When a Ga atom (bonded to 4 O; 3.39 Å from the defect) at an O vacancy (charge 0; the missing O was bonded to 1 In, 1 Ga and 1 Zn; nearest metals Ga at 1.5 Å, In at 1.9 Å, Zn at 2.2 Å, Ga at 3.3 Å and Ga at 3.4 Å) in low-density a-InGaZnO₄ (ρ = 4.75 g/cm³) is calculated with DFT-r2SCAN (remark: not checked against measurements; a learned potential made the glass; with the core hole its sign may differ), the Ga 1s binding energy shift without final-state effects, relative to the Ga average in the defect-free film is 0.21 eV and the ΔEB(Ga 1s, initial state) with respect to the same site in the defect-free cell is 0.23 eV.